{"compound": "Ir3Te2Se6", "space_group": "R-3", "method": "r²SCAN", "states at Fermi level with spin-orbit coupling [per eV per atom]": 0.41}
{"compound": "SrCu(CO3)2", "space_group": "P-1", "method": "r2SCAN+U", "energy above hull [meV/atom]": 21, "density [g/cm³]": 3.83}
{"compound": "RhNb3Te6", "space_group": "P6_322", "method": "r²SCAN", "mean Bader basin volume (Rh) [Å³]": 17.5, "mean Bader basin volume (Nb) [Å³]": 16.3, "mean Bader basin volume (Te) [Å³]": 29.6}
{"compound": "CsKAgF6", "space_group": "C2", "method": "r²SCAN", "hole mass (at 19° from [101]) [m_e]": 12, "hole mass (along b) [m_e]": 21}